crystal; symmetry; case; functional; remark; result
pristine ruthenium (0001) substrate; -; "Ru atom (in C8H10O2Ru; bonded to 6 C, and to 2 Ru of the surface) of the adsorbed product of the step Ru(dmbd)(CO)3 → Ru(dmbd)(CO)2* + CO* (dmbd = 2,3-dimethylbutadiene), coverage 0.99 per nm²"; r²SCAN on r²SCAN+rVV10 geometries; the product may have lower forms; "ground-state q_Bader(Ru) 0.53 e; Bader atomic charge q(Ru) in the core-hole final state, hole charge counted 0.16 e; ΔN_Bader of the adsorbate (core-hole state minus ground state, overestimates charge transfer) 1.01"
clean (110) surface of tungsten; -; "reaction AlMe2(OiPr) → AlC4H10O* + CH3* (AlMe2(OiPr) = isopropoxodimethylaluminium) at a full inhibitor layer of acetic acid (bound by AcOH → C2H3O2* + ½ H2; 7.4 per nm²), 1.48 nm² cell, gas at 10 Pa"; transition-state theory on optB88-vdW//r²SCAN+rVV10; "not checked against measurements; from a constrained structure, not a true saddle; the final products' energy is unknown; with estimated vibrations"; "log10 of the net rate per site in s⁻¹ at 150 °C, for this reaction in the absence of competing ones -81.0; log10 of the net rate per site in s⁻¹ at 250 °C, for this reaction in the absence of competing ones -64.2; log10 of the net rate per site in s⁻¹ at 350 °C, for this reaction in the absence of competing ones -54.3"
monoclinic ZrO2; P21/c; Ru on Zr's site, net spin 1 μB at charge -3 and 0 μB at charge -4, in a metastable form at charge -4; HSE06; "one charge is never the lowest (negative U); it has rearranged away from the named sites"; "trap level E_t − E_v (3−/4−) 4.99 eV; trap depth E_c − E_t (3−/4−) 0.30 eV"
dipolar dissociation (DD) channel e⁻ + Ru(OAc)2 → [OAc]⁻ + [Ru(OAc)]⁺ + e⁻ (gas phase); -; -; r²SCAN-D4//ωB97X-D3(BJ); not checked against measurements; 0 K thermochemical limit for the reaction 8.84 eV
gaseous Sb(OH); -; name: hydroxoantimony; ωB97X-D3(BJ); -; antimony–oxygen distance 1.965 Å
elementary step SiH2F* + * → SiH2* + F* on Mo(111); -; -; r²SCAN+rVV10//rev-vdW-DF2; not checked against measurements; ΔE_r (each adsorbed species calculated separately) -0.08 eV
gaseous SeEtF; -; name: ethylfluoroselenium; ωB97M-V without VV10//ωB97X-D3(BJ); -; electric dipole moment 2.54 D
β-Si3N4; -; V_Si, net spin 1 μB at charge -3 and 0 μB at charge -4; HSE06; an unsure charge correction; "generalized coordinate change ΔQ, charge states -3/-4 1.25 amu^½ Å; largest atom displacement on changing charge state, -3/-4 0.14 Å"
bare Mo(110) versus amorphous Si3N4 with 4.3 NH2 and 4.3 NH per nm²; -; "initial uptake of MoCl5 after the inhibitor HCOOH (100 Pa; a full layer wherever it stays), precursor at 10 Pa"; transition-state theory on r²SCAN+rVV10 (no better than guessing on published processes); "this method missed its lab check on sticking probabilities; first steps on ideal surfaces, not a film's selectivity; one patch of a glass that a learned potential made; the limits are for a further step that takes 1 s or no time; the slab has a lower form; this approach missed its lab check on selectivity; uptake on Si3N4 may be too low"; "log10 uptake-rate ratio, Mo(110) over Si3N4, at 250 °C (lower bound) -2.0; upper end of the range of log10(rate on Mo(110) / rate on Si3N4) for uptake at 250 °C 6.1"
I⁻ + SiClBrI⁺ ion-pair channel of gas-phase SiClBrI2 under electron impact; -; -; CCSD(T)//ωB97X-D3(BJ); not checked against measurements; 0 K thermochemical limit for the reaction 7.46 eV
(10-14) NiCl2 surface; -; top Ni atom (originally bonded to 5 Cl) carrying 2 NMe2 (the surface has 2 Cl fewer), 1.44 nm² cell; r²SCAN+rVV10; -; "atomic charge of Ni from Bader analysis 1.09 e; Q_Bader(ligands, total) -0.83 e; outward relaxation of the Ni atom 0.32 Å; length of the shortest bond between Ni and a surface atom 2.37 Å; number of surface atoms still bonded to the Ni atom 3"
cleavage of the Ir(OAc)2–OAc bond in gas-phase Ir(OAc)3; -; -; r²SCAN-D4//ωB97X-D3(BJ); not checked against measurements; bond dissociation energy at 0 K 3.25 eV